Simulation summary

At the r2SCAN+rVV10 level, hydroxylated rutile SnO2(110), with 4.7 terminal OH and 4.7 bridging OH per nm², after replacing 9.3 OH per nm² by Cl (1.29 nm² cell) (remark: from a provisional projection; sensitive to the slab's thickness) shows a mean Cl-Sn ICOHP (added Cl bonded to 1 Sn) of -5.80 eV and a mean Cl-Sn bond order ICOBI (added Cl bonded to 1 Sn) of 0.77.